methylated a-SiO2 slab modeling SiOCH, bearing 2.8 Si-CH3 groups and 1.4 OH groups per nm², reaction Ru(chd)(CO)3 → Ru(chd)(CO)2* + CO (Ru(chd)(CO)3 = tricarbonyl(1,3-cyclohexadiene)ruthenium) at a full inhibitor layer of bis(dimethylamino)dimethylsilane (bound by SiMe2(NMe2)2 + H* → SiC4H12N* + C2H7N; 0.7 per nm²), 1.45 nm² surface unit cell by rev-vdW-DF2//r2SCAN+rVV10 (remark: not checked against measurements; a spectator ligand has slipped on or left its metal; from a constrained structure, not a true saddle; one patch of a glass that a learned potential made; the constraint may raise the top; the slab may have a lower form; the true top may be higher) -> transition-state energy relative to the separated reactants 1.93 eV, surface reaction barrier starting from the adsorbed state 2.48 eV, change in transition-state energy on inhibition, inhibited minus uninhibited, most favourable site on each surface 0.99 eV
reaction 3 MoO2I2(g) + 4 CO(g) → Mo(s) + 2 MoOI3(g) + 4 CO2(g) by ωB97M(2) with measured sublimation enthalpies (remark: the same calculation in ωB97M-V missed its lab check) -> reaction enthalpy ΔH at T = 298 K -2.23 eV
Pd5Ga3 in Pbam, r2SCAN structure, axes c < a < b by DFT-PBEsol -> ballistic conductance per unit area across the (111) plane 0.442 ×10¹⁵ S/m²
gas-phase O-loss channel [TaO(NH2)2]⁺ → [Ta(NH2)2]⁺ + O by ωB97M-V//ωB97X-D3(BJ) (remark: not checked against measurements; a ground state's spin is unsure) -> ΔE of dissociation at 0 K 7.46 eV
gas-phase ion-pair formation e⁻ + Zr(SiH3)(OMe)3 → Zr(OMe)3⁺ + SiH3⁻ + e⁻ by ωB97M-V//ωB97X-D3(BJ) (remark: not checked against measurements) -> thermochemical threshold at 0 K 7.11 eV
wurtzite GaN containing 25 at.% scandium relative to total cations, (0001) film, -3% biaxial strain, one Ga36Sc12N48 SQS, single-domain by DFT-r2SCAN (remark: the same calculation in r2SCAN+rVV10 missed its lab check) -> effective piezoelectric coefficient d33,f of a clamped film along the film normal 1.93 pm/V
amorphous HfO2 film surface with an areal OH density of 6.7/nm², reaction [C4H4N]* + Hf(NMe2)4 → NMe2* + [C4H4N]Hf(NMe2)3 (Hf(NMe2)4 = tetrakis(dimethylamido)hafnium) at a full inhibitor layer of pyrrole (bound by pyrrole + OH* → C4H4N* + H2O; 3.3 per nm²), less one molecule per cell,, 1.19 nm² surface unit cell by ωB97M-V//r2SCAN+rVV10 (remark: not checked against measurements; one patch of a glass that a learned potential made) -> final-state energy with products adsorbed, relative to reactants at infinite separation -0.91 eV, E(separated products) − E(separated reactants) 0.03 eV
Al at the Σ13 (320)[001] symmetric tilt grain boundary in fcc Cu, one solute atom per 0.69 nm² by DFT-r2SCAN (remark: not checked against measurements) -> free-surface segregation energy, ΔE_seg^FS, relative to substitutional solute in bulk Cu, with the solute where cleavage leaves it (negative = segregation favored) -0.06 eV